Simulation summary

Q: What does DFT-r2SCAN give for an O atom (bonded to 4 Zn; 2.56 Å from the defect) at an O vacancy holding two H (charge +2; as one H on metal and a hydroxyl; the missing O was bonded to 4 Zn; nearest metals Zn at 1.8 Å, Zn at 1.9 Å, Zn at 2.1 Å, Zn at 2.4 Å and Zn at 3.4 Å) in non-crystalline Ga-Zn oxide of metal composition Ga:Zn = 1:2 (remark: such values missed their lab check; a learned potential made the glass; the sign means little, as η is near 1)?
A: The electric quadrupole coupling constant C_Q of the O-17 nucleus is 2.01 MHz and the quadrupolar asymmetry parameter ηQ is 0.92.

Task: estimate the r2SCAN on HSE06 geometries result for an Ag substitutional in cubic C (space group Fd-3m) (charge +2, spin 1/2, about C3v symmetry, nucleus: C with 3 C at 1.49 Å and 1 Ag at 1.89 Å, with the most spin).
Answer: site spin magnetisation (Voronoi-cell integration) 0.468 electrons

Q: What does RPBE at r2SCAN's lattice give for a pair made of Mg incorporated on the Si sublattice and Sc incorporated on the Si sublattice in 4H-SiC (polytype 4H, total charge Q = -1, local symmetry Cs) (remark: the ground state's spin is unsure)?
A: The ⟨d(Mg–C)⟩ over 4 C neighbors of the defect Mg is 2.076 Å.

Q: What does RPBE//rev-vdW-DF2 give for the reaction Cu(hfac)(cod)* → Cu(cyclo[CCH2CH2CHCHCH2CH2CH])(hfac)* + H* on Al-terminated θ-CuAl2(001) precovered with 3.8 CH3 per nm² (1.83 nm² cell, cod: 1,5-cyclooctadiene, hfac: hexafluoroacetylacetonate) (remark: the surface itself rearranges; the search may have missed a lower arrangement of the layer; the barrier may be too low, as DFT didn't follow the whole path)?
A: The transition-state energy relative to the gas-phase reactant is 1.35 eV.